Simulation summary

Crystal  Space group  Method  Result
Lu2SiO5  P2_1/c  DFT (r2SCAN)  average on-site force constant of Lu 255 N/m; average on-site force constant of Si 718 N/m; average on-site force constant of O 270 N/m
D022 VPt3  I4/mmm  DFT (r2SCAN)  Δa/a0 in percent at a ΔV/V0 of 1% 0.32; percent change in lattice parameter c per 1% change in volume 0.36